Task: estimate the r2SCAN with spin–orbit coupling result for Cr3GeN (Cmcm).
Answer: anisotropy constant K 0.024 MJ/m³ and magnetic anisotropy energy (MAE) 0.0031 meV per magnetic atom